DFT results

Compound & Space group & Functional & Result \\
\hline
K3Sr3GaSb4 & P63mc & r2SCAN+rVV10 & mean Bader charge (K) 0.72 e; mean Bader charge (Sr) 1.40 e; mean Bader charge (Ga) 0.23 e; mean Bader charge (Sb) -1.65 e \\
CaGe2NbO7 & C2 & r2SCAN meta-GGA & mean Bader charge (Ca) 1.65 e; mean Bader charge (Ge) 2.49 e; mean Bader charge (Nb) 2.57 e; mean Bader charge (O) -1.31 e \\
Ce$_{5}$Zr$_{2}$O$_{12}$ & C2/m & r2SCAN+U & mean Bader charge (Ce) 2.22 e; mean Bader charge (Zr) 2.60 e; mean Bader charge (O) -1.36 e \\
Cs$_{2}$BaI$_{4}$ & C2/m & r2SCAN+rVV10 & mean Bader charge (Cs) 0.82 e; mean Bader charge (Ba) 1.50 e; mean Bader charge (I) -0.79 e \\
Ca$_{2}$CmSbO$_{6}$ & Pc & r2SCAN meta-GGA & mean Bader charge (Ca) 1.59 e; mean Bader charge (Cm) 2.11 e; mean Bader charge (Sb) 3.03 e; mean Bader charge (O) -1.39 e \\
YRuBN & P4/nmm & r2SCAN meta-GGA & mean Bader charge (Y) 1.96 e; mean Bader charge (Ru) -0.32 e; mean Bader charge (B) 0.48 e; mean Bader charge (N) -2.13 e \\
Sr3ZnGa2 & Cmmm & r2SCAN meta-GGA & mean Bader charge (Sr) 1.26 e; mean Bader charge (Zn) -1.12 e; mean Bader charge (Ga) -1.33 e \\
Sc$_{5}$Zn$_{4}$Ga & P4/mmm & r2SCAN meta-GGA & mean Bader charge (Sc) 1.43 e; mean Bader charge (Zn) -1.42 e; mean Bader charge (Ga) -1.50 e \\
HgFe$_{2}$Br$_{8}$ & C2/m & r2SCAN+U+rVV10 & mean Bader charge (Hg) 0.78 e; mean Bader charge (Fe) 1.41 e; mean Bader charge (Br) -0.45 e \\
ScRh2Si & I4/mmm & r2SCAN meta-GGA & mean Bader charge (Sc) 1.56 e; mean Bader charge (Rh) -0.86 e; mean Bader charge (Si) 0.17 e \\
Ac$_{2}$AgOsO$_{8}$ & P$\bar{1}$ & r2SCAN meta-GGA & mean Bader charge (Ag) 1.00 e; mean Bader charge (Ac) 2.35 e; mean Bader charge (Os) 2.83 e; mean Bader charge (O) -1.07 e \\
In3Ga8Sn3 & Immm & r2SCAN meta-GGA & mean Bader charge (In) 0.28 e; mean Bader charge (Ga) -0.10 e; mean Bader charge (Sn) -0.01 e \\
Sc$_{6}$Ni$_{5}$Cu & Cmmm & r2SCAN meta-GGA & mean Bader charge (Sc) 1.49 e; mean Bader charge (Ni) -1.52 e; mean Bader charge (Cu) -1.31 e \\
La$_{2}$Pd$_{3}$AgAl$_{4}$ & P$\bar{4}$m2 & r2SCAN meta-GGA & mean Bader charge (La) 1.55 e; mean Bader charge (Pd) -2.30 e; mean Bader charge (Ag) -1.32 e; mean Bader charge (Al) 1.28 e \\
Sr2Cu3O2Se2 & I4/mmm & r2SCAN meta-GGA & mean Bader charge (Sr) 1.54 e; mean Bader charge (Cu) 0.56 e; mean Bader charge (O) -1.32 e; mean Bader charge (Se) -1.06 e \\
Fe$_{4}$As$_{3}$ & C2/m & r2SCAN meta-GGA & mean Bader charge (Fe) 0.47 e; mean Bader charge (As) -0.63 e \\